DFT results

HISS run on substitutional As on the Al site near the interface of Al₂O₃ on cation-terminated In₀.₅Ga₀.₅As(001), 2.1 Å into the amorphous Al2O3 from interface 1, the upper cation-terminated (001) face of In0.5Ga0.5As against Al2O3, at a site bonded to 6 O (remark: one site in one model; shallow levels aren't counted; includes a wider rearrangement of the stack) finished: lowest-energy charge state with the Fermi level at the In₀.₅Ga₀.₅As valence band edge = 2 e, q (E_F at In₀.₅Ga₀.₅As CBM) = 0.00 e